Simulation summary

Within DFT (r2SCAN), Hf_Mg in MgO (magnesia) in Fm-3m, No. 225 (charge state +1, 1 unpaired electron) is found to have an on-site force constant of Hf along the softest direction of 24.1 eV/Å², a middle eigenvalue of the on-site force-constant matrix of Hf of 25.8 eV/Å² and an on-site force constant of Hf along the stiffest direction of 25.8 eV/Å².